When rock-salt BaO is calculated with HSE06, the volume is 21 A^3/atom.